crystal  case  functional  net Bader charge of the copper atom in the ground state [e]  Bader charge on Cu in the core-hole state, including the charge of the hole [e]
adsorbate-free Cu(111)  surface Cu atom (bonded to 9 Cu, and to Si of the adsorbate; level with the adsorbate-free surface's top heavy atom; Cu-Cu 2.49 to 2.59 Å, Cu-adsorbate Si 2.27 Å; one of 2 alike) beside intact adsorbed SiF2, adsorbate coverage of 1.14 per nm²  r2SCAN on r2SCAN+rVV10 geometries  -0.17  0.34